* Ru2Cu7Al3 (P3m1), neutral Al-on-Ru antisite (next to 4 Al, 9 Cu and 1 Ru), 36-atom cell, from the pure elements: r2SCAN+SOC formation energy -1.2 eV
* RbLiAg2Br4 (I222), neutral Ag-on-Rb antisite, 32-atom cell, from the pure elements: HSE06 (remark: doubtful: it includes the strain energy of another functional's geometry) formation energy 3.5 eV
* Pb<sub>7</sub>S<sub>2</sub>Se<sub>2</sub>Te<sub>3</sub> (No. 12), neutral Pb-site vacancy (VPb) (site 1 of 4), 42-atom supercell, referenced to the pure elements: PBEsol formation energy 2.1 eV
* Mo<sub>2</sub>V<sub>2</sub>S<sub>3</sub>Te<sub>5</sub> (No. 156), neutral vanadium antisite on the Te site (site 5 of 5), 36-atom supercell, referenced to the pure elements: LDA (remark: doubtful: it includes the strain energy of another functional's geometry) formation energy 2.0 eV